First-principles data

Sc2Se2S (C2/m), Rh_i defect by the study of a defect (r2SCAN, against HSE06's band edges) => mid-gap defect formation energy in the most favourable chemical-potential limit 1.11 eV, midgap interstitial formation energy E_form relative to the elemental phase 1.11 eV
ordered CdSiAs1.5P0.5 (C2), Ga_i defect by the study of a defect (r2SCAN, against HSE06's band edges) => mid-gap defect formation energy in the most favourable chemical-potential limit 2.92 eV, midgap interstitial formation energy E_form relative to the elemental phase 2.40 eV